Simulation summary

Ti2SF (P-6m2) was studied in GGA-PBE, where its ρ equals 3.88 g/cm^3, its atomisation energy per atom equals 5.23 eV/atom and its DOS at E_F equals 1.03 per eV per atom.